Simulation summary

DFT-PBEsol predicts that GeSi2O6 (C2) ((001)-plane biaxial strain: +2.4%) has a mean electron mass of 0.54 m_e.